Calculated properties

Task: estimate the r2SCAN + spin-orbit coupling result for electrons as charge carriers in farringtonite (trimagnesium phosphate).
Answer: Seebeck coefficient at 300 K (doping 1e+18 per cm³) -406 μV/K, Seebeck coefficient at 300 K (doping 1e+19 per cm³) -215 μV/K and Seebeck coefficient at 300 K (doping 1e+20 per cm³) -69 μV/K

Task: estimate the r²SCAN result for yttrium indium oxide (space group P6₃cm, No. 185).
Answer: strongest infrared line 286 cm-1, strongest infrared line's intensity 1667 km/mol, total infrared intensity 3574 km/mol and highest polar longitudinal frequency 650 cm-1

Experiment gives BaCa2(CO3)2F2 (Cmcm) a refractive index of 1.614 (podlesnoite, at 589 nm, greatest principal value).
Task: estimate the r²SCAN result for podlesnoite (BaCa₂(CO₃)₂F₂).
Answer: electronic permittivity 2.57, ionic permittivity 5.44, refractive index 1.60, birefringence 0.114, reflectance below the gap 0.054 and electronic polarisability 14.1 Å³ per formula unit

Q: What does r2SCAN+rVV10 give for tin selenohypodiphosphate (space group P2₁/c, No. 14)?
A: The nearest neighbours (P–Se) is 2.18 Å and the nearest neighbours (Sn–Se) is 2.87 Å.